At the WC level, ScPtPdIn (space group F$\bar{4}$3m) shows a density of states N(E) averaged over approximately E$_F$ ± 0.2 eV of 0.476 states/eV per atom and a mean Fermi speed of 6.617 10⁵ m/s.